Simulation summary

DFT-PBEsol gives Ru at the Σ19 (116)[1-10] symmetric tilt grain boundary in bcc Mo (1.63 solute atoms per nm²) (remark: the same calculation in r2SCAN missed its lab check) a segregation energy from its most stable site in bulk Mo (negative if bound) (most stable site) of -1.11 eV.